1. cubic Mo$_{2}$Ta [Fd$\bar{3}$m, cubic], using the TaCr$_{2}$ cell parameters: optB88-vdW near-Fermi-level density of states (DOS, window half-width ≈ 0.2 eV) 1.191 states/eV per atom